Simulation summary

crystal	space group	system	functional	remark	result
4H-SiC	P63mc	mercury-on-silicon substitution (Hg_Si), 4H polytype, charge -1, spin 1/2, on the hexagonal site of Si, about C1 symmetry, nucleus: Si with 4 C at 1.85 to 1.89 Å, 1.85 Å from the atom with the most spin	HSE06	-	integrated spin magnetization in the atom's Voronoi volume 0.010 electrons; s-orbital spin population in the atom's PAW sphere -0.003 electrons; atomic p spin population ρp (PAW sphere) -0.004 electrons; d-orbital spin population in the atom's PAW sphere 0.011 electrons
orthorhombic HfO2	Pca21	fluorine-fluorine pair (F_O–F_O), charge -1, spin 1/2, on the O site with 3 Hf at a mean 2.10 Å and the O site with 4 Hf at a mean 2.18 Å, about C1 symmetry, nucleus: Hf with 5 O at 2.10 to 2.21 Å and 2 F at 2.12 to 2.20 Å, 3.44 Å from the atom with the most spin	r2SCAN on HSE06 geometries	this charge is never the stable one; the electron may be partly the host's own	integrated spin magnetization in the atom's Voronoi volume 0.174 electrons